[r²SCAN] rhombohedral Al3GaP2As2 (space group R3m), in the GaAl3P2Sb2 lattice: lowest optical phonon at the zone centre (negative if imaginary) = 67.37 cm⁻¹